r²SCAN+rVV10 predicts that an O atom (in C2H5O; bonded to C, and to Si of the surface) of reacted EtOH (split into C2H5O (on Si) and H (on N)) on clean β-Si3N4(0001) surface (coverage 0.67 × 10¹⁴ cm⁻²) (remark: the surface is metastable, as it has a lower form; other products may be lower) has a d(O–C) of 1.43 Å, an adsorbate–substrate bond distance d(O–Si) of 1.60 Å and a height relative to the topmost heavy atom of the surface before adsorption of 1.2 Å.